{"compound": "baddeleyite-type HfO₂", "system": "oxygen-site fluorine paired with oxygen-site nitrogen (FO–NO), charge -1, spin 1/2, on the O site with 4 Hf at a mean 2.20 Å and the O site with 3 Hf at a mean 2.08 Å, about C1 symmetry, nucleus: Hf with 6 O at 2.07 to 2.28 Å and 1 F at 2.17 Å, with the most spin", "method": "HSE", "integrated spin magnetization in the atom's Voronoi volume [electrons]": 0.277, "spin-up minus spin-down s occupation in the atom's PAW sphere [electrons]": 0.002, "net p-electron spin within the atom's projector augmented-wave sphere [electrons]": 0.003, "d contribution to the site's PAW-sphere spin magnetisation [electrons]": 0.241}
{"compound": "4H-SiC", "system": "silicon-site magnesium (MgSi), 4H polytype, charge 0, spin 1, on the quasi-cubic site of Si, about Cs symmetry, nucleus: Si with 4 C at 1.86 to 1.90 Å, 1.86 Å from the atom with the most spin", "method": "PBEsol on HSE06 geometries", "integrated spin magnetization in the atom's Voronoi volume [electrons]": 0.008}
{"compound": "Si", "system": "substitutional nitrogen atom paired with interstitial oxygen (N_Si–Oᵢ), charge 0, spin 1/2, about C1 symmetry, nucleus: Si with 4 Si at 2.35 to 2.36 Å, 5.81 Å from the atom with the most spin", "method": "PBEsol on HSE06 geometries", "integrated spin magnetization in the atom's Voronoi volume [electrons]": 0.018}
{"compound": "α-quartz SiO₂", "system": "silicon-site zinc (ZnSi), charge -1, spin 1/2, about C2 symmetry, nucleus: Si with 4 O at 1.58 to 1.63 Å, 1.58 Å from the atom with the most spin, mean of 2 alike", "method": "HSE", "integrated spin magnetization in the atom's Voronoi volume [electrons]": 0.000, "spin-up minus spin-down s occupation in the atom's PAW sphere [electrons]": -0.001, "net p-electron spin within the atom's projector augmented-wave sphere [electrons]": -0.002, "d contribution to the site's PAW-sphere spin magnetisation [electrons]": 0.002}